First-principles data

* Ga₂NiBa [R3̄m, No. 166], (112̄0) face, 8.3 Å slab: PBEsol vacuum work function 3.18 eV